DFT (PBEsol) gives a tin-for-indium substitution (next to 3 Co and 3 Cu) in CoCuIn3 [P3m1, trigonal] (on 1 of 18 sublattice sites) a substitutional energy of -0.09 eV.
DFT-LDA gives the AgAu2(001) surface [I4/mmm, tetragonal] (18.4 Å thick film) a calculated energy gap of 0.00 eV.